[r2SCAN] GaMg2 (space group P4/nmm), using the Mg2Si cell parameters: ab-plane electron-phonon resistivity at room temperature = 9.215 μΩ cm, c-axis electron-phonon resistivity at room temperature = 18.01 μΩ cm, λe-ph = 0.401, electronic mean free path ℓ at room temperature = 11.95 nm
[PBEsol] V2Zr4CN5 (space group P3m1) (remark: doubtful): ab-plane electron-phonon resistivity at room temperature = 98.06 μΩ cm, c-axis electron-phonon resistivity at room temperature = 79.21 μΩ cm, λe-ph = 0.363, electronic mean free path ℓ at room temperature = 3.071 nm
[r2SCAN] In3P2As (space group P-3m1), +0.5% uniaxial strain along [0001]: ab-plane electron-phonon resistivity at room temperature = 45.37 μΩ cm, c-axis electron-phonon resistivity at room temperature = 48.46 μΩ cm, λe-ph = 1.112, electronic mean free path ℓ at room temperature = 2.799 nm
[r2SCAN] dizirconium silicide (Zr2Si) (space group I4/mcm): ab-plane electron-phonon resistivity at room temperature = 31.02 μΩ cm, c-axis electron-phonon resistivity at room temperature = 11.91 μΩ cm, electronic mean free path ℓ at room temperature = 10.18 nm; vs lab value: resistivity 49.4 μΩ cm (tetragonal)
[r2SCAN] La2Si2Te (space group R-3m): ab-plane electron-phonon resistivity at room temperature = 22.87 μΩ cm, c-axis electron-phonon resistivity at room temperature = 572.6 μΩ cm, λe-ph = 0.571, electronic mean free path ℓ at room temperature = 5.978 nm
[PBEsol] Al2Hf3ZrC2 (space group P3m1), using the ZrNb3Al2C2 cell parameters: ab-plane electron-phonon resistivity at room temperature = 12.59 μΩ cm, c-axis electron-phonon resistivity at room temperature = 39.38 μΩ cm, λe-ph = 0.240, electronic mean free path ℓ at room temperature = 10.05 nm
[PBEsol] AgTa (space group P4/mmm): ab-plane electron-phonon resistivity at room temperature = 13.16 μΩ cm, c-axis electron-phonon resistivity at room temperature = 30.18 μΩ cm, λe-ph = 0.784, electronic mean free path ℓ at room temperature = 4.456 nm
[r2SCAN] Ni2LaGe (space group R-3m): ab-plane electron-phonon resistivity at room temperature = 14.11 μΩ cm, c-axis electron-phonon resistivity at room temperature = 59.31 μΩ cm, λe-ph = 0.374, electronic mean free path ℓ at room temperature = 6.737 nm
[PBEsol] Sn2Pd3Ag2 (space group R3m), using the Mg2Pd3Sn2 cell parameters: ab-plane electron-phonon resistivity at room temperature = 9.019 μΩ cm, c-axis electron-phonon resistivity at room temperature = 23.56 μΩ cm, λe-ph = 0.258, electronic mean free path ℓ at room temperature = 13.43 nm
[PBEsol] W2Ta3 (space group I4/mmm): ab-plane electron-phonon resistivity at room temperature = 7.753 μΩ cm, c-axis electron-phonon resistivity at room temperature = 11.72 μΩ cm, λe-ph = 0.488, electronic mean free path ℓ at room temperature = 8.460 nm; vs lab value: Ta0.6W0.4 (alloy, Im-3m): resistivity 31 μΩ cm (polycrystal, powder metallurgy, read from smoothed curve)
[r2SCAN] AlGaRu2 (space group P4/mmm): ab-plane electron-phonon resistivity at room temperature = 8.621 μΩ cm, c-axis electron-phonon resistivity at room temperature = 8.813 μΩ cm, λe-ph = 0.391, electronic mean free path ℓ at room temperature = 7.412 nm
[PBEsol] TiCd2Sn (space group P4/mmm), on the lattice of TiAu2Sn: ab-plane electron-phonon resistivity at room temperature = 8.183 μΩ cm, c-axis electron-phonon resistivity at room temperature = 9.623 μΩ cm, λe-ph = 0.133, electronic mean free path ℓ at room temperature = 20.36 nm
[r2SCAN] Pt3Nb (space group P4/mmm): ab-plane electron-phonon resistivity at room temperature = 9.468 μΩ cm, c-axis electron-phonon resistivity at room temperature = 27.91 μΩ cm, λe-ph = 0.550, electronic mean free path ℓ at room temperature = 6.154 nm
[r2SCAN] Mo2WTa2C5 (space group P3m1): ab-plane electron-phonon resistivity at room temperature = 29.44 μΩ cm, c-axis electron-phonon resistivity at room temperature = 114.5 μΩ cm, λe-ph = 0.663, electronic mean free path ℓ at room temperature = 4.576 nm
[r2SCAN] Sn2ZnCuBa2 (space group P-6m2): ab-plane electron-phonon resistivity at room temperature = 21.60 μΩ cm, c-axis electron-phonon resistivity at room temperature = 3451 μΩ cm, λe-ph = 0.252, electronic mean free path ℓ at room temperature = 11.70 nm
[r2SCAN] Al3Ni2Ta (space group P4/mmm): ab-plane electron-phonon resistivity at room temperature = 13.34 μΩ cm, c-axis electron-phonon resistivity at room temperature = 13.75 μΩ cm, λe-ph = 0.292, electronic mean free path ℓ at room temperature = 12.38 nm
[PBEsol] Mg2AgCa3 (space group P4/mmm), using the Ca3AgIn2 cell parameters: ab-plane electron-phonon resistivity at room temperature = 11.67 μΩ cm, c-axis electron-phonon resistivity at room temperature = 13.77 μΩ cm, λe-ph = 0.266, electronic mean free path ℓ at room temperature = 10.49 nm
[r2SCAN] CuCaSr2 (space group P4mm): ab-plane electron-phonon resistivity at room temperature = 24.43 μΩ cm, c-axis electron-phonon resistivity at room temperature = 17.64 μΩ cm, λe-ph = 0.238, electronic mean free path ℓ at room temperature = 11.53 nm
[PBEsol] ScAg4 (space group I4/m): ab-plane electron-phonon resistivity at room temperature = 9.207 μΩ cm, c-axis electron-phonon resistivity at room temperature = 8.269 μΩ cm, λe-ph = 0.143, electronic mean free path ℓ at room temperature = 19.36 nm
[r2SCAN] RhIr3 (space group P4/mmm): ab-plane electron-phonon resistivity at room temperature = 5.596 μΩ cm, c-axis electron-phonon resistivity at room temperature = 5.949 μΩ cm, λe-ph = 0.429, electronic mean free path ℓ at room temperature = 7.638 nm
[r2SCAN] ZnMo2 (space group P-3m1), using the Mo2Al cell parameters: ab-plane electron-phonon resistivity at room temperature = 9.822 μΩ cm, c-axis electron-phonon resistivity at room temperature = 14.88 μΩ cm, λe-ph = 0.261, electronic mean free path ℓ at room temperature = 12.67 nm
[PBEsol] Ga2Mg2BaLi2 (space group R-3m), using the Li2BaMg2Si2 cell parameters: ab-plane electron-phonon resistivity at room temperature = 42.73 μΩ cm, c-axis electron-phonon resistivity at room temperature = 120.2 μΩ cm, λe-ph = 0.833, electronic mean free path ℓ at room temperature = 3.457 nm
[r2SCAN] 4H-copper: ab-plane electron-phonon resistivity at room temperature = 2.018 μΩ cm, c-axis electron-phonon resistivity at room temperature = 1.911 μΩ cm, λe-ph = 0.141, electronic mean free path ℓ at room temperature = 36.28 nm; vs lab value: Cu (Fm-3m): electron–phonon coupling constant 0.13 (tunnelling); Cu (fcc, Fm-3m): resistivity 1.7 μΩ cm (bulk); Cu (phase not stated): resistivity 1.71 μΩ cm (monofilament wire)
[r2SCAN] PtRu2 (space group P-62m): ab-plane electron-phonon resistivity at room temperature = 29.80 μΩ cm, c-axis electron-phonon resistivity at room temperature = 22.49 μΩ cm, λe-ph = 0.746, electronic mean free path ℓ at room temperature = 2.723 nm